Calculated properties

At the derived from perturbation theory for the dielectric response (r2SCAN) level, monoclinic Pd₂TeCl₂ (C2/c) shows a partial birefringence n_γ − n_β of 0.753.